Computed values

DFT (PBEsol) predicts that GdSH (space group P4/nmm) (at 4 GPa) has a largest spin moment on one atom of 6.783 μB.
LDA+U predicts that BaNiO2 (space group #152) (parallel spin alignment) has a largest spin moment on one atom of 1.554 μB.